Calculated properties

* Sr6BiAlB6O18 (R-3), neutral oxygen-site vacancy (V_O): r2SCAN total magnetic moment change ΔM upon vacancy formation 0.00 μB